Computed values

monoclinic HfO2 [P21/c], Ta on Hf's site, charge +1, atom: O with 1 Ta at 1.94 Å and 2 Hf at 2.12 to 2.20 Å, 1.9 Å from the defect by r²SCAN -> ground-state Bader charge of O -1.25 e, shift in the QTAIM atomic charge of O from its value in the defect-free crystal 0.04 e
Pd2Si (dipalladium silicide) [P-62m, hexagonal], (10-11) surface, outer planes as cut: Pd/Pd/Pd/Pd at depths of 0.0/0.3/0.6/1.1 Å by r2SCAN+rVV10//rev-vdW-DF2 (remark: not checked against measurements) -> γ_surf (at mid-range chemical potentials) 2.13 J/m2